Calculated properties

pristine TiN(100), surface Ti atom (bonded to 5 N, and to C of the adsorbate; 0.1 Å below the adsorbate-free surface's top heavy atom) beside intact adsorbed AlMe2Cl, adsorption density 0.86 nm⁻² by r2SCAN+rVV10 → smallest bond length d(Ti–N) 2.05 Å, maximum bond distance r_max(Ti–N) 2.21 Å, Ti–C bond length to the adsorbate 2.65 Å